Simulation summary

r2SCAN+rVV10 gives an S atom (in F3S, which has no bond to the surface; bonded to 3 F) of reacted SF6 (split into F3S (with no bond to the surface), F (on In), F (on As) and F (on Ga)) on clean In0.5Ga0.5As(110) surface (coverage 0.69 per nm²) (remark: the alloy is an ordered stand-in; other products may be lower) a shortest bond length S-F of 1.53 Å, a longest bond length S-F of 1.58 Å and a height above the adsorbate-free surface's top heavy atom of 2.4 Å.